compound	space group	case	theory	remark	result
cubic double perovskite Ba₂BiTaO₆	-	-0.5% biaxial strain in the (110) plane	PET-OMat-S (machine-learned potential)	-	strain energy 0.528 meV/atom; average of the two in-plane principal stresses (tension taken as positive) -1.053 GPa
Ag₂SiTeO₆	R3	+1.2% biaxial strain in the (0001) plane	MACE-MPA-0 (machine-learned potential)	-	strain energy 3.040 meV/atom; average of the two in-plane principal stresses (tension taken as positive) 3.157 GPa
SiGe	R-3m	+3% uniaxial strain along [11-20]	PBE	-	strain energy 7.976 meV/atom; tension-positive uniaxial stress 3.807 GPa
In9Ga3Se6TeS5	P31m	-1% biaxial strain in the (0001) plane	PET-OMAD-S+D3(BJ) (machine-learned potential)	-	strain energy 1.450 meV/atom; average of the two in-plane principal stresses (tension taken as positive) -0.940 GPa
In₈SeSTe₆	Cmm2	+3% uniaxial strain along [010]	PET-OMat-S (machine-learned potential)	-	strain energy 2.240 meV/atom; tension-positive uniaxial stress 0.709 GPa
21R-carborundum	-	+1.5% biaxial strain in the (11-20) plane	PET-OMAD-S+D3(BJ) (machine-learned potential)	-	strain energy 7.486 meV/atom; average of the two in-plane principal stresses (tension taken as positive) 7.704 GPa
kochkarite (PbBi₄Te₇)	-	-0.75% biaxial strain in the (0001) plane	GFN1-xTB (tight binding)	-	strain energy 0.514 meV/atom; average of the two in-plane principal stresses (tension taken as positive) -0.367 GPa
ScIn₂YN₄	P3m1	+3% biaxial strain in the (11-20) plane, other dimensions held	MACE-MPA-0+D3(BJ) (machine-learned potential)	-	strain energy 20.35 meV/atom; average of the two in-plane principal stresses (tension taken as positive) 6.613 GPa
PdAg₂Cu₃Sn₂	Pm	-2.4% uniaxial strain along [100]	LDA	doubtful	strain energy 2.508 meV/atom
calcium iridate (CaIrO₃)	Cmcm	+1% biaxial strain in the (001) plane	PET-OMat-S (machine-learned potential)	-	strain energy 2.496 meV/atom; average of the two in-plane principal stresses (tension taken as positive) 3.360 GPa
B2 LuIr	Pm-3m	+0.5% biaxial strain in the (001) plane	PET-OMat-S (machine-learned potential)	-	strain energy 0.549 meV/atom; average of the two in-plane principal stresses (tension taken as positive) 0.932 GPa
rock-salt LiCl	Fm-3m	+1% biaxial strain in the (001) plane	PBE	-	strain energy 0.610 meV/atom; average of the two in-plane principal stresses (tension taken as positive) 0.559 GPa